Task: estimate the DFT (PBE) result for lutetium nickel borocarbide [I4/mmm].
Answer: near-Fermi-level density of states (DOS, window half-width ≈ 0.2 eV) 0.495 states/eV per atom

Task: estimate the DFT-LDA result for Sn₂AsBr [Amm2] (-3% [100] uniaxial strain).
Answer: near-Fermi-level density of states (DOS, window half-width ≈ 0.2 eV) 0.224 states/eV per atom, average Fermi velocity 4.837 10⁵ m/s, total energy per atom referenced to zero strain 3.442 meV atom⁻¹ and uniaxial stress (tension positive) -1.160 GPa

Task: estimate the rSCAN result for PtGeSi [I-4m2].
Answer: near-Fermi-level density of states (DOS, window half-width ≈ 0.2 eV) 0.453 states/eV per atom and average Fermi velocity 7.207 10⁵ m/s

Task: estimate the vdW-DF-cx result for TaNbS₅ [Amm2].
Answer: near-Fermi-level density of states (DOS, window half-width ≈ 0.2 eV) 0.576 states/eV per atom

Task: estimate the DFT (PBE) result for AgInPCl [P-6m2].
Answer: near-Fermi-level density of states (DOS, window half-width ≈ 0.2 eV) 0.514 states/eV per atom and average Fermi velocity 5.295 10⁵ m/s

Task: estimate the DFT (PBEsol) result for TaWTe₄ [P-6m2].
Answer: near-Fermi-level density of states (DOS, window half-width ≈ 0.2 eV) 0.536 states/eV per atom

Task: estimate the DFT (PBEsol) result for InNaO [P4/mmm].
Answer: near-Fermi-level density of states (DOS, window half-width ≈ 0.2 eV) 0.222 states/eV per atom and average Fermi velocity 5.250 10⁵ m/s

Q: What does DFT (PBEsol) give for silver copper sulfide [P4/nmm] ((100)-plane biaxial strain: +3.6%) (remark: doubtful)?
A: The near-Fermi-level density of states (DOS, window half-width ≈ 0.2 eV) is 0.090 states/eV per atom.

Q: What does PBE+D3(BJ) give for Nb₂S₃Se [P3m1]?
A: The near-Fermi-level density of states (DOS, window half-width ≈ 0.2 eV) is 0.881 states/eV per atom, the arithmetic mean of the Voigt and Reuss shear moduli is 18.49 GPa, the Young's modulus E in the Hill approximation is 49.90 GPa, the C11 is 171.2 GPa, the C12 is 59.93 GPa and the C13 is 13.47 GPa.

Q: What does LDA (VWN) give for MoRhCo₂ [P3m1]?
A: The near-Fermi-level density of states (DOS, window half-width ≈ 0.2 eV) is 1.132 states/eV per atom, the average Fermi velocity is 3.199 10⁵ m/s, the spin polarization P close to the Fermi level is -18.92 % and the highest spin moment of any atom is 1.589 μB.

Q: What does r2SCAN meta-GGA give for MoSiC₂ [P6₃mc]?
A: The near-Fermi-level density of states (DOS, window half-width ≈ 0.2 eV) is 0.400 states/eV per atom.

Task: estimate the PW91 result for ZrNiGeSi [Pm].
Answer: near-Fermi-level density of states (DOS, window half-width ≈ 0.2 eV) 0.550 states/eV per atom

Q: What does DFT (PBEsol) give for RhCo₂ [C2/m] (-3% uniaxial deformation along [010], cell otherwise fixed)?
A: The near-Fermi-level density of states (DOS, window half-width ≈ 0.2 eV) is 1.466 states/eV per atom, the spin polarization P close to the Fermi level is -14.67 %, the highest spin moment of any atom is 1.660 μB and the uniaxial stress (tension positive) is -14.94 GPa.

Q: What does DFT-LDA give for PdAg₃ [P-6m2]?
A: The near-Fermi-level density of states (DOS, window half-width ≈ 0.2 eV) is 0.361 states/eV per atom, the average Fermi velocity is 8.740 10⁵ m/s, the arithmetic mean of the Voigt and Reuss shear moduli is 48.45 GPa, the Young's modulus E in the Hill approximation is 131.9 GPa, the C11 is 241.6 GPa and the C12 is 139.2 GPa.

Q: What does DFT (PBEsol) give for VAlO3 [R32] (+1% biaxial strain in the (0001) plane) (remark: doubtful: the average over energy may be far from the value at the Fermi level itself, and can even change the other way)?
A: The near-Fermi-level density of states (DOS, window half-width ≈ 0.2 eV) is 0.490 states/eV per atom.

Q: What does r2SCAN meta-GGA give for ScAlAs2 [I41/amd]?
A: The near-Fermi-level density of states (DOS, window half-width ≈ 0.2 eV) is 0.112 states/eV per atom.